Computed values

Crystal, Symmetry, Functional, "Computed direct gap E_g,dir [eV]"
monoclinic GeSiP2O, "Cc, No. 9", r2SCAN+D3(BJ), 1.540